When Y at the Hf position neighboring N at the O position in ordered Hf₀.₅Zr₀.₅O₂ (space group Pc) (polar orthorhombic phase, Hf and Zr in alternate (001) planes, charge +3, spin 1/2, on the O site with 2 Hf and 1 Zr at a mean 2.11 Å, about C1 symmetry, nucleus: Zr with 6 O at 1.99 to 2.24 Å and 1 N at 2.26 Å, 2.26 Å from the atom with the most spin) is calculated with r2SCAN on HSE06 geometries (remark: the isotropic part lacks core polarization; in a test radical the isotropic part was over 25% off the all-electron value), the Zr-91 spin-dipolar hyperfine constant A_dip (A∥ = A_iso + 2A_dip) is -5.49 MHz.

When La at the Zr position neighboring Cl at the O position in baddeleyite (zirconium(IV) oxide) (charge -1, spin 1/2, on the O site with 3 Zr at a mean 2.09 Å, about C1 symmetry, nucleus: Zr with 6 O at 2.05 to 2.30 Å and 1 Cl at 2.49 Å, with the most spin) is calculated with r2SCAN on HSE06 geometries (remark: hardly checked against measurements for such a metal; the orbital term is left out, and may be large; the isotropic part lacks core polarization; in a test radical the isotropic part was over 25% off the all-electron value), the Zr-91 spin-dipolar hyperfine constant A_dip (A∥ = A_iso + 2A_dip) is 8.21 MHz.